DFT results

r2SCAN+rVV10 run on Tl2CeYS4 in P2/m finished: density-of-states mass of conduction electrons = 4.9 m0, N_c at room temperature = 2.8e+20 cm⁻³, energy of the next same-spin conduction band above the lowest conduction band = 0.00 eV, energy separation to the opposite-spin conduction band minimum = 0.07 eV, hole effective mass m_p* = 44 m0, m_dh* = 12 m0
DFT-r2SCAN run on RuSc3Na4O8 in R-3m finished: density-of-states mass of conduction electrons = 9.4 m0, N_c at room temperature = 7.2e+20 cm⁻³, energy of the next same-spin conduction band above the lowest conduction band = 1.40 eV, hole effective mass m_p* = 4.2 m0, m_dh* = 4.5 m0, effective density of states in the valence band at room temperature = 2.4e+20 cm⁻³
DFT-r2SCAN run on ZrBaLi2S4 in I-42m finished: density-of-states mass of conduction electrons = 2.5 m0, N_c at room temperature = 1e+20 cm⁻³, energy difference between the first and second conduction bands = 0.16 eV, hole effective mass m_p* = 1.3 m0, m_dh* = 1.2 m0, effective density of states in the valence band at room temperature = 3.3e+19 cm⁻³
r2SCAN+rVV10 run on CdCaCs2As2 in P-4m2 finished: density-of-states mass of conduction electrons = 0.20 m0, N_c at room temperature = 2.3e+18 cm⁻³, energy difference between the first and second conduction bands = 0.80 eV, hole effective mass m_p* = 1.2 m0, m_dh* = 2.4 m0, effective density of states in the valence band at room temperature = 9.3e+19 cm⁻³
DFT-r2SCAN run on HfLiKF6 in P-31c finished: density-of-states mass of conduction electrons = 0.70 m0, N_c at room temperature = 1.5e+19 cm⁻³, energy difference between the first and second conduction bands = 0.21 eV, hole effective mass m_p* = 38 m0, m_dh* = 33 m0, effective density of states in the valence band at room temperature = 4.7e+21 cm⁻³
DFT-r2SCAN run on Tl3B3S10 in P-1 finished: density-of-states mass of conduction electrons = 0.97 m0, N_c at room temperature = 2.4e+19 cm⁻³, energy difference between the first and second conduction bands = 0.11 eV, hole effective mass m_p* = 2.3 m0, m_dh* = 3.1 m0, effective density of states in the valence band at room temperature = 1.4e+20 cm⁻³
DFT-r2SCAN run on ZrSrN2 in I-42d finished: density-of-states mass of conduction electrons = 0.56 m0, N_c at room temperature = 1e+19 cm⁻³, energy difference between the first and second conduction bands = 0.70 eV, hole effective mass m_p* = 1.4 m0, m_dh* = 4.3 m0, effective density of states in the valence band at room temperature = 2.3e+20 cm⁻³
r2SCAN+rVV10 run on C18H18N2 in P-1 finished: density-of-states mass of conduction electrons = 11 m0, N_c at room temperature = 9.6e+20 cm⁻³, energy difference between the first and second conduction bands = 0.21 eV, hole effective mass m_p* = 1.4 m0, m_dh* = 1.8 m0, effective density of states in the valence band at room temperature = 6.3e+19 cm⁻³
r2SCAN+rVV10 run on Sr2SnO8H8 in P21/c finished: density-of-states mass of conduction electrons = 0.44 m0, N_c at room temperature = 7.4e+18 cm⁻³, energy difference between the first and second conduction bands = 1.33 eV, hole effective mass m_p* = 8.7 m0, m_dh* = 13 m0, effective density of states in the valence band at room temperature = 1.1e+21 cm⁻³
DFT-r2SCAN run on Al2Zn3S6 in R3 finished: density-of-states mass of conduction electrons = 0.25 m0, N_c at room temperature = 3.1e+18 cm⁻³, energy difference between the first and second conduction bands = 0.83 eV, hole effective mass m_p* = 1.4 m0, m_dh* = 3.7 m0, effective density of states in the valence band at room temperature = 1.8e+20 cm⁻³
r2SCAN+rVV10 run on ordered In0.5Ga0.25Al0.25S in I-4 finished: density-of-states mass of conduction electrons = 1.0 m0, N_c at room temperature = 2.5e+19 cm⁻³, energy difference between the first and second conduction bands = 0.53 eV, hole effective mass m_p* = 0.55 m0, m_dh* = 0.86 m0, effective density of states in the valence band at room temperature = 2e+19 cm⁻³
r2SCAN+U run on Mn4Ta2O9 in Cc finished: density-of-states mass of conduction electrons = 6.0 m0, N_c at room temperature = 3.7e+20 cm⁻³, energy of the next same-spin conduction band above the lowest conduction band = 0.01 eV, hole effective mass m_p* = 9.9 m0, m_dh* = 9.4 m0, effective density of states in the valence band at room temperature = 7.2e+20 cm⁻³
DFT-r2SCAN run on RuYNaH6 in F-43m finished: density-of-states mass of conduction electrons = 1.4 m0, N_c at room temperature = 4.1e+19 cm⁻³, energy difference between the first and second conduction bands = 1.33 eV, hole effective mass m_p* = 27 m0, m_dh* = 49 m0, effective density of states in the valence band at room temperature = 8.5e+21 cm⁻³
DFT-r2SCAN run on IrHfLi4O6 in C2 finished: density-of-states mass of conduction electrons = 6.7 m0, N_c at room temperature = 4.4e+20 cm⁻³, energy of the next same-spin conduction band above the lowest conduction band = 2.62 eV, hole effective mass m_p* = 4.4 m0, m_dh* = 4.1 m0, effective density of states in the valence band at room temperature = 2.1e+20 cm⁻³
DFT-r2SCAN run on Y2BiNpO8 in Cmmm finished: density-of-states mass of conduction electrons = 3.5 m0, N_c at room temperature = 1.6e+20 cm⁻³, energy of the next same-spin conduction band above the lowest conduction band = 1.16 eV, hole effective mass m_p* = 1.4 m0, m_dh* = 3.4 m0, effective density of states in the valence band at room temperature = 1.5e+20 cm⁻³
DFT-r2SCAN run on V2RhAg2S6 in P-1 finished: density-of-states mass of conduction electrons = 6.4 m0, N_c at room temperature = 4.1e+20 cm⁻³, energy of the next same-spin conduction band above the lowest conduction band = 0.04 eV, hole effective mass m_p* = 7.1 m0, m_dh* = 8.6 m0, effective density of states in the valence band at room temperature = 6.3e+20 cm⁻³
DFT-r2SCAN run on LiBC4N4 in P-43m finished: density-of-states mass of conduction electrons = 8.9 m0, N_c at room temperature = 6.7e+20 cm⁻³, energy difference between the first and second conduction bands = 0.00 eV, hole effective mass m_p* = 6.8 m0, m_dh* = 21 m0, effective density of states in the valence band at room temperature = 2.4e+21 cm⁻³
DFT-r2SCAN run on Pt5Ta4Ge5 in I-4 finished: density-of-states mass of conduction electrons = 1.1 m0, N_c at room temperature = 2.7e+19 cm⁻³, energy difference between the first and second conduction bands = 0.23 eV, hole effective mass m_p* = 1.7 m0, m_dh* = 5.9 m0, effective density of states in the valence band at room temperature = 3.6e+20 cm⁻³
DFT-r2SCAN run on WBaN3 in P1 finished: density-of-states mass of conduction electrons = 3.3 m0, N_c at room temperature = 1.5e+20 cm⁻³, energy difference between the first and second conduction bands = 1.12 eV, hole effective mass m_p* = 1.3 m0, m_dh* = 2.3 m0, effective density of states in the valence band at room temperature = 8.8e+19 cm⁻³
r2SCAN+rVV10 run on AmZnCl4 in I41/a finished: density-of-states mass of conduction electrons = 0.38 m0, N_c at room temperature = 5.9e+18 cm⁻³, energy of the next same-spin conduction band above the lowest conduction band = 1.19 eV, m_dh* = 35 m0, effective density of states in the valence band at room temperature = 5.2e+21 cm⁻³, ΔE to next VB (same spin) = 0.00 eV
DFT-r2SCAN run on CsNbO(P2O7) in P21/c finished: density-of-states mass of conduction electrons = 12 m0, N_c at room temperature = 1e+21 cm⁻³, energy difference between the first and second conduction bands = 0.00 eV, hole effective mass m_p* = 14 m0, m_dh* = 13 m0, effective density of states in the valence band at room temperature = 1.1e+21 cm⁻³
DFT-r2SCAN run on NdTbO2CN2 in P3m1 finished: density-of-states mass of conduction electrons = 0.86 m0, N_c at room temperature = 2e+19 cm⁻³, energy difference between the first and second conduction bands = 1.06 eV, hole effective mass m_p* = 3.0 m0, m_dh* = 7.6 m0, effective density of states in the valence band at room temperature = 5.3e+20 cm⁻³
DFT-r2SCAN run on Rb2CuFeC6N6 in I4/mmm finished: density-of-states mass of conduction electrons = 4.5 m0, N_c at room temperature = 2.4e+20 cm⁻³, energy of the next same-spin conduction band above the lowest conduction band = 3.07 eV, energy separation to the opposite-spin conduction band minimum = 3.06 eV, hole effective mass m_p* = 3.2 m0, m_dh* = 9.3 m0
r2SCAN+rVV10 run on Rb4Pm3TmS8 in R-3m finished: density-of-states mass of conduction electrons = 0.78 m0, N_c at room temperature = 1.7e+19 cm⁻³, energy difference between the first and second conduction bands = 0.03 eV, hole effective mass m_p* = 0.89 m0, m_dh* = 1.8 m0, effective density of states in the valence band at room temperature = 5.9e+19 cm⁻³